Simulation summary

the gas-phase dissociative ionization e⁻ + PCl2(SMe) → PCl(SMe)⁺ + Cl + 2 e⁻ by PBE0-D3(BJ)//ωB97X-D3(BJ) (remark: not checked against measurements) → thermodynamic threshold energy at 0 K 10.84 eV